Calculated properties

bixbyite In2O3 (Ia-3), Mn on In's site, charge +1, spin 3/2, on the In site with 6 O at a mean 2.18 Å, about S6 symmetry, nucleus: O with 4 In at 2.12 to 2.24 Å, 4.06 Å from the atom with the most spin, mean of 6 alike | HSE06 hybrid DFT | smallest-magnitude principal value of the ¹⁷O hyperfine tensor -0.56 MHz | ¹⁷O principal hyperfine coupling constant (middle by magnitude) -0.94 MHz | ¹⁷O A-tensor eigenvalue of largest magnitude -1.57 MHz | core contribution to the ¹⁷O Fermi contact term 0.20 MHz